Simulation summary

Compound	Symmetry	System	Method	Remark	Result
In₃WTe₂	No. 139	-	r2SCAN meta-GGA	without LO-TO splitting	highest Γ-point phonon frequency 232 cm-1
In₃Ga₂P₄Sb	No. 160	ε_biax = +0.8% in the (0001) plane	PET-OMAD-S (machine-learned potential)	-	average volume per atom 25.1 Å^3/atom
ZrTa₃B₄	No. 25	-	LAK	doubtful: it includes the strain energy of another functional's geometry	enthalpy of formation -0.80 eV/atom
MoNb₂N₃	No. 194	-	WC	-	calculated VBM–CBM gap 0.00 eV